| compound | space group | system | method | remark | result |
|---|---|---|---|---|---|
| the intermediate in the aqueous oxidation of the Si-Si bond of Si(SiH3)2(OH)-SiH3 (a cluster model of silicon) by H2O2 | - | 6 further explicit waters, etchant at 1 mol/L, multistep oxidation; at this point: adduct | ωB97M-V/SMD//B3LYP-D4 | - | WBI(Si–Si_leaving) 0.94; intrinsic atomic orbital partial charge on the central silicon atom 0.58 e; IAO charge q(Si) of the leaving atom 0.34 e |
| reaction Me-amd* → CH3NC(CH2)NCH3* + H* on Ru(10-11) | - | Me-amd: N,N'-dimethylacetamidinate | RPBE//rev-vdW-DF2 | not checked against measurements | surface reaction energy ΔE, each adsorbate in its own cell 0.03 eV |
| bare TiN(100) slab | - | bis(cyclopentadienyl)ruthenium adsorbed on a full inhibitor layer of acetylacetone (enol) (bound by Hacac → C5H7O2* + ½ H2; 3.4 per nm²), less one molecule per cell,, 1.78 nm² cell | transition-state theory on rev-vdW-DF2//r²SCAN+rVV10 | not checked against measurements; with estimated vibrations | Arrhenius desorption activation energy of the intact molecule at 250 °C 0.36 eV; common logarithm of k_des in s⁻¹ for the molecularly adsorbed species leaving intact at 150 °C 11.9; common logarithm of k_des in s⁻¹ for the molecularly adsorbed species leaving intact at 250 °C 12.8 |
| a-InGaZnO4 | - | O atom (bonded to 1 In and 2 Ga at 1.83 to 2.15 Å), defect-free, quenched sample 6 | r²SCAN with semicore states | such values missed their lab check; a learned potential made the glass | C_Q(¹⁷O) 5.44 MHz |
| isolated slab with 8 metal-atom layers built from bulk ferroelectric Pca21 HfO2 in the (110) orientation | - | polar axis c, with 3 NH3 taken up on each face per 36 Å² cell | r²SCAN+rVV10 | not checked against measurements | diagonal component of the surface stress tensor along the 5.04 Å cell edge (tension positive) -2.17 N/m; diagonal component of the surface stress tensor perpendicular to the 5.04 Å lattice vector (tension taken as positive) 0.50 N/m; absolute value of the shear surface stress τxy with x parallel to the 5.04 Å lattice vector 0.00 N/m |
| out-diffusion of nitrogen at the (111) face of rhodium | - | 1.8 N atoms/nm², from its most stable site 2.15 to 4.3 Å deep to that up to 2.15 Å deep | rev-vdW-DF2 + harmonic transition-state theory | - | rate constant at 200 °C expressed as log₁₀(k/s⁻¹) -6.5; rate constant at 300 °C expressed as log₁₀(k/s⁻¹) -3.1; rate constant at 400 °C expressed as log₁₀(k/s⁻¹) -0.8 |
| NH on an a-Al2O3 surface with an OH density of 7.2 nm⁻² | - | coverage 0.90 per nm², intact | rev-vdW-DF2//r²SCAN+rVV10 | not checked against measurements; one small patch, and a learned potential made the glass; the surface is metastable, as it has a lower form; at best metastable, as a reacted form is lower in r2SCAN+rVV10; a bond of the surface opens | adsorption energy E_ads (negative = exothermic) -1.63 eV |
| WC | #187 | point defect H_i, most stable site, H next to 3 W and 6 C | r2SCAN | rough, from a coarse k-mesh | Ω_rel 2.2 Å^3 |
| gas-phase ion-pair formation e⁻ + Si(iBu)F3 → Si(iBu)F2⁺ + F⁻ + e⁻ | - | - | PBE0-D3(BJ)//ωB97X-D3(BJ) | not checked against measurements | thermochemical reaction threshold ΔE(0 K) 10.60 eV |
| Ir(111), with a quarter layer of O in fcc hollows (2×2) | - | surface Ir atom (bonded to H and 9 Ir, and to B of the adsorbate; 1.1 Å below the adsorbate-free surface's top heavy atom) beside reacted B2H6 (split into B2H4 (on Ir and O) and 2 × H (on Ir)), coverage 0.98 per nm² | PBEsol ΔSCF on r²SCAN+rVV10 geometries | its lab check passed, but had no case like this; other products may be lower | Ir 4f7/2 BE (vs. EF, one-point calibration to experiment) 60.49 eV; Ir 4f7/2 binding energy shift relative to the substrate peak -0.32 eV |
| CoCp2 adsorbed on hydroxylated monoclinic ZrO2(-111), with 4.5 bridging OH per nm² | - | coverage 0.75 per nm², intact | r²SCAN+rVV10 | not checked against measurements | adsorption energy E_ads (negative = exothermic) -0.94 eV |
| amorphous In-Zn oxide (In:Zn = 2:1) | - | O atom (bonded to 1 In and 3 Zn at 1.87 to 2.31 Å), defect-free, quenched sample 1 | r²SCAN with semicore states | such values missed their lab check; a learned potential made the glass | C_Q(¹⁷O) 2.52 MHz |
| Mo(s) formation from Mo(C6H6)2(g) and 6 CH3CH(CH3)OH(g) with 6 CH3C(CH3)O(g) and 6 C2H4(g) as by-products | - | - | r²SCAN+rVV10//rev-vdW-DF2 | this method missed its lab check, putting depositions too far uphill | electronic energy change of the reaction, ΔE 4.82 eV; ΔG at 200 °C with each gas at 1 bar -0.56 eV; ΔG at 300 °C with each gas at 1 bar -1.55 eV; ΔG at 400 °C with each gas at 1 bar -2.52 eV |
| aqueous conversion of [Sr(SO4)(H2O)7] (dodecahedral, singlet, ligand bound by 1 sulfuryl O) to [Sr(SO4)(H2O)5] (pentagonal bipyramidal, singlet, ligand bound by 2 sulfuryl O) | - | balanced by liquid water; ligand, in any protonation state: sulfate | LC-ωPBE-D3(BJ)/SMD//B3LYP-D4 with no outer waters | not checked against measurements | standard-state Gibbs free energy change (25 °C) -5.2 kJ mol⁻¹ |
| non-crystalline In–Ga–Zn oxide with [In]:[Ga]:[Zn] = 2:1:2 | - | O atom (bonded to 2 In and 2 Zn at 2.02 to 2.25 Å), defect-free, quenched sample 2 | r2SCAN | such values missed their lab check; a learned potential made the glass; the sign means little, as η is near 1 | C_Q(¹⁷O) -2.42 MHz; asymmetry ηQ of the quadrupole coupling tensor 0.91 |
| bare W(110) surface | - | reaction Mo(CO)6 → Mo(CO)5* + CO* at a full inhibitor layer of aniline (bound by aniline → C6H6N* + ½ H2; 2.0 per nm²), less one molecule per cell,, 1.48 nm² cell, gas at 10 Pa | transition-state theory on optB88-vdW//r²SCAN+rVV10 | not checked against measurements; from a constrained structure, not a true saddle; other bonds change too; with estimated vibrations | log10 of the net turnover frequency in s⁻¹ at 150 °C, neglecting competing reactions 4.2; log10 of the net turnover frequency in s⁻¹ at 250 °C, neglecting competing reactions 4.2; log10 of the net turnover frequency in s⁻¹ at 350 °C, neglecting competing reactions 4.1 |
| removal of a neutral OH fragment from RuO(OH)2⁺ in vacuum to leave RuO(OH)⁺ | - | - | ωB97M-V//ωB97X-D3(BJ) | not checked against measurements | ΔE of dissociation at 0 K 2.35 eV |
| the gas-phase reaction GeEtCl3 → GeCl3 + Et | - | - | PBE0-D3(BJ) | - | DH_298 (bond dissociation enthalpy) 306.0 kJ mol⁻¹; ΔS_rxn at 298 K and 1 bar 189 J/(mol K) |
| zinc-blende Si0.5Ge0.5 | #216 | point defect Co_Si, an ordered alloy, net spin 2 μB at charge -1 and 3 μB at charge -2 | HISS | the carrier changes its orbital on the way; from an extrapolated curve; such barriers missed their lab check, and real ones can be far lower | classical hole-capture energy barrier from the crossing of the configuration-coordinate curves, initial charge -2 0.85 eV |
| gas-phase reaction GeH3I → GeH3 + I | - | - | PBE0-D3(BJ) | - | DH_298 (bond dissociation enthalpy) 275.2 kJ mol⁻¹; ΔS_rxn at 298 K and 1 bar 126 J/(mol K) |
| gaseous GeCl2Br | - | name: bromodichlorogermyl radical | PBE0-D3(BJ)//ωB97X-D3(BJ) | not checked against measurements | ionisation energy (vertical) 9.42 eV; adiabatic ionization energy (AIE) 8.39 eV; EA_v 2.86 eV; adiabatic electron affinity EA_ad 3.74 eV; vertical electron detachment energy of the anion 4.31 eV |
| *CH3C(CH3)OH → *CH3C(CH3)O + *H over Cu(111) | - | - | rev-vdW-DF2 | not checked against measurements | surface reaction energy ΔE, each adsorbate in its own cell -0.54 eV |
| Si surface vacancy on MnP-structured RhSi(010) with mixed Rh–Si termination | - | ideal cut | PBEsol | not checked against measurements | effective formation energy with chemical potentials set by the stoichiometric bulk crystal at 300 °C 0.83 eV |
| the gas-phase ion-pair formation e⁻ + Si(allyl)Me3 → SiMe3⁺ + allyl⁻ + e⁻ | - | - | r²SCAN-D4//ωB97X-D3(BJ) | not checked against measurements | thermochemical reaction threshold ΔE(0 K) 8.84 eV |
| clean β-Si3N4(0001) surface | - | band of the antisymmetric C-H stretch of CH3 bonded to N (the higher in wavenumber of 2 such; 4 modes per cell) at the reacting site after the step Hf(NEtMe)4 → Hf(NEtMe)3* + NEtMe*, 1.5 nm² cell | rev-vdW-DF2 | not checked against measurements; the product may have lower forms | out-of-plane IR intensity per cell 4.6 km/mol |
| an O vacancy near the interface of amorphous HfO2 on amorphous In3GaZn2O8 | - | 0.5 Å into the amorphous In3GaZn2O8 from interface 2, total charge +2, reaction: H in the O vacancy + H on a nearby anion → the vacancy + H2 | r2SCAN | one path at one site in one model; only H's modes are counted, with one too many at the saddle; not checked against measurements | ZPE correction to the forward barrier (H) -0.074 eV; zero-point correction to the forward migration or reaction barrier for ²H -0.052 eV; ZPE correction to the reverse activation energy (H) -0.017 eV; ΔZPE of the reverse barrier with deuterium -0.012 eV; zero-point vibrational energy (ZPVE) correction to the energy of reaction, with H -0.057 eV; zero-point energy correction to the reaction energy, with deuterium -0.040 eV |
| Li + Al system (two neutral atoms in free space) | - | lowest electronic state found, relative to the separate atoms | scalar-relativistic MP2 | not checked against measurements | E_int at R = 0.6 Å 88.90 eV; E_int at R = 0.7 Å 54.21 eV; E_int at R = 0.8 Å 34.52 eV; E_int at R = 0.9 Å 23.06 eV; E_int at R = 1 Å 16.13 eV; E_int at R = 1.1 Å 11.71 eV |
| Fe | #229 | (110) cleavage through a layer of substitutional Pd on Fe sites, 4.55 Pd per nm² or 1 per 4 primitive cells of the plane, neutral cell, cut between atomic planes 1.97 Å apart | RPBE on rescaled PBEsol geometries | the same calculation in PBEsol missed its lab check | relaxed ΔW_sep per Pd atom (bulk-to-surface E_seg, negative if embrittling) -0.80 eV; relative change in relaxed work of separation with respect to the pure crystal -12.6 % |
| the gas-phase reaction TaCl4(acac) → TaCl4 + acac | - | acac: acetylacetonato | a collision-limit estimate on ωB97M-V//PBE0-D3(BJ) | not checked against measurements | log₁₀ of the upper-bound high-pressure-limit rate coefficient in s⁻¹ at 200 °C -23.0; log₁₀ of the upper-bound high-pressure-limit rate coefficient in s⁻¹ at 300 °C -15.3; log₁₀ of the upper-bound high-pressure-limit rate coefficient in s⁻¹ at 400 °C -10.0 |
| the reaction Co(acac)2(g) + 2 SiH3Cl(g) → CoSi2(s) + 3 C2H2(g) + 4 CO(g) + 6 H2(g) + 2 HCl(g) | - | acac: acetylacetonate | rev-vdW-DF2 | this method missed its lab check, putting depositions too far uphill | electronic energy change of the reaction, ΔE 12.85 eV; ΔG at 200 °C with each gas at 1 bar 3.36 eV; ΔG at 300 °C with each gas at 1 bar 1.69 eV; ΔG at 400 °C with each gas at 1 bar 0.01 eV |
| orthorhombic Hf0.5Zr0.5O2(100) on amorphous SiO2 | - | Si atom (bonded to 4 O at 1.61 to 1.74 Å and 1 H at 1.62 Å; bonded to the added H; 0.5 Å into the amorphous SiO2 from the interface) at interstitial H (charge -1; 0.4 Å into the amorphous SiO2 from the interface) in a stack | r²SCAN ΔSCF on HSE06 geometries | atoms' shifts narrowly missed their lab check; one small model of the interface; the alloy is an ordered stand-in; the frozen core made Si's shifts 12% too large in test molecules | Si 2p chemical shift relative to the same atom in the absence of the defect -0.68 eV |
| rearranged, fluorinated (10-10) surface of wurtzite ZnO with fluorine on it, after exchange of 3.0 oxygen atoms per square nanometer for 2 F each | - | reaction O(surface) + 2 HF(g) → 2 F(surface) + H2O(g), 1.34 nm² cell | HSE06//r²SCAN+rVV10 | not checked against measurements; a rebuilt layer, which a real surface needn't reach | mean energy of reaction for building up this coverage from zero -1.23 eV; interval-averaged reaction energy (coverage from 2.2/nm² to the current coverage) -1.12 eV |